Computed values

| Crystal | Symmetry | Case | Method | Remark | Result |
|---|---|---|---|---|---|
| Zr3WIn2C2 | P3m1, #156 | - | PET-MAD-S 1.6 (machine-learned potential) | - | G_VRH 78.70 GPa; VRH-averaged elastic modulus E 193.4 GPa; elastic constant C11 219.7 GPa; elastic constant C12 58.80 GPa; elastic constant C13 73.43 GPa; elastic constant C33 220.5 GPa |
| KBeAs | P-6m2, #187 | - | MS2 | - | computed band gap E_g 1.40 eV |
| InGa6As7 | I-4m2, #119 | - | BEEF-vdW | - | atomic volume 25.0 Å³ per atom |
| IrAsTe | Pmn2_1, #31 | +2% (100) biaxial strain | SevenNet-0 (machine-learned potential) | without LO-TO splitting | maximum zone-center phonon frequency (no LO-TO splitting) 209 cm-1 |
| SrMgAl3 | I-4m2, #119 | - | DFT-r2SCAN | - | formation energy per atom -0.23 eV per atom |
| SiCN2 | Pmn21 | +1% biaxial strain in the (001) plane | mTASK | - | computed direct band gap 2.967 eV |
| CaAgSeBr | R-3m, #166 | - | r2SCAN-L | doubtful: it includes the strain energy of another functional's geometry | formation energy per atom -1.46 eV per atom |
| YZn2GaAl | Imm2, #44 | - | DFT-PBEsol | - | speed of sound (longitudinal, polycrystalline) 5.287 km/s; transverse acoustic velocity v_T in polycrystalline form 3.119 km/s; Debye temperature derived from elastic moduli 395.2 K |
| NaAlSe2 | C2 | -1.2% uniaxial strain along [010] | DFT-PBEsol | - | min. optical phonon freq. at Γ (imag. as negative) 51.05 cm-1; direction-averaged optical dielectric constant 3.045; long-wavelength refractive index n_∞ averaged over polarisation directions 1.745 |
| NaLi3B2F10 | C2/m, #12 | -0.5% (001) biaxial strain | BEEF-vdW | - | atomic volume 11.4 Å³ per atom |
| Cu2CrScO4 | P2/m | on the lattice of Cu2CrGaO4 | DFT-r2SCAN | - | total magnetic moment per atom 0.00 μB/atom |
| CaPdGa2Sn | I4mm, #107 | - | DFT (LDA) | - | computed band gap E_g 0.00 eV |